First-principles data

vdW-DF-cx predicts that YB6 (Pm-3m) (-2% biaxial strain in the (110) plane) has a density of states within about 0.2 eV of the Fermi level of 0.119 states/eV per atom.